[r²SCAN] Mo2P3 [Cmc21]: E_f = -0.53 eV atom⁻¹
[r²SCAN] NiPdTe [#129]: E_f = -0.17 eV atom⁻¹
[r²SCAN] LaAuAs [#129]: E_f = -0.96 eV atom⁻¹
[r²SCAN0] Na2BeCl4 [#62]: E_f = -1.96 eV atom⁻¹ [measured: Na2BeCl4 (phase not stated): formation enthalpy -1324.2 kJ/mol (298 K)]
[r²SCAN] Ti3Bi [#63], spin-unpolarized: E_f = -0.14 eV atom⁻¹
[r²SCAN] LiSc3Ni2Sb3 [#44]: E_f = -0.83 eV atom⁻¹
[HSE] Ag2SnTe2Se [#8]: E_f = -0.26 eV atom⁻¹
[r²SCAN] BaHSeI [#12]: E_f = -1.38 eV atom⁻¹